Calculated properties

Q: What does DLPNO-CCSD(T)/CBS//B3LYP-D4 plus ωB97M-V/SMD solvation give for the aqueous reaction with reactants CH3C(O)OOH and SiH(SiH3)3 and products CH3COOH and SiH(SiH3)2(OSiH3) (undissociated solutes at 1 mol L⁻¹ in pure water, no explicit solvent molecules) (remark: checked against only a few measurements)?
A: The Gibbs free energy of reaction at 25 °C is -486.4 kJ mol⁻¹.

Q: What does rev-vdW-DF2 give for the band of the O-H stretch of OH bonded to two Al (the higher in wavenumber of 2 such; 3 modes per cell) at the reacting site before the step O-H* + SiMe3(NMe2) → O-SiMe3* + HNMe2 on hydroxylated α-Al2O3(0001), with 15.3 bridging OH per nm² (1.4 nm² cell) (remark: such values missed their lab check in r2SCAN+rVV10)?
A: The intensity-weighted mean harmonic frequency is 3732 cm^-1.

Q: What does rev-vdW-DF2 give for one Sb atom on free-standing monolayer 1H-NbS2 with one S vacancy in the upper face (where it lands from above) (remark: the same calculation in r2SCAN+rVV10 missed its lab check)?
A: The atom height above the monolayer mid-plane is 2.36 Å.

Task: estimate the ωB97X-D3(BJ) result for gaseous Si(OH)2(OMe) (name: dihydroxo(methoxo)silicon).
Answer: zero-point energy correction 1.930 eV

Task: estimate the rev-vdW-DF2 result for the CH3C(CH2)NC(CH3)NC(CH2)CH2* → CH2C(CH2)NC(CH3)NC(CH2)CH2* + H* step on the Ni-terminated δ-Ni2Si(100) slab (axes b < a < c).
Answer: C-H bond length in the transition state (breaking bond) 1.61 Å, magnitude of the imaginary frequency at the transition state in the rigid-slab approximation 779 cm^-1, Bader charge on the adsorbate in the transition state (net) -1.19 e and E_ZPE(TS) − E_ZPE(IS) -0.16 eV

Q: What does r2SCAN+rVV10 give for an F atom (bonded to Si of the surface; one of 3 alike) of reacted SF6 (split into F3S (on Si) and 3 × F (on Si)) on unpassivated silicon (100) in the p(2×2) tilted-dimer structure (adsorbate coverage of 0.85 per nm²) (remark: other products may be lower)?
A: The F(adsorbate)-Si(surface) bond distance is 1.60 Å and the height z (z = 0 at the top heavy atom of the adsorbate-free surface) is 1.2 Å.

Task: estimate the PBE0-D3(BJ)//ωB97X-D3(BJ) result for the gas-phase ion-pair formation e⁻ + TiCp2Me2 → TiCp2Me⁺ + CH3⁻ + e⁻ (remark: not checked against measurements).
Answer: thermochemical threshold at 0 K 7.97 eV

Q: What does rev-vdW-DF2 give for NbBr4 (C2/m) (remark: not checked against measurements)?
A: The ΔfH at T = 298 K, harmonic, referenced to Nb(s) + Br2(g) at p(Br2) = 1 bar is -1.149 eV atom⁻¹.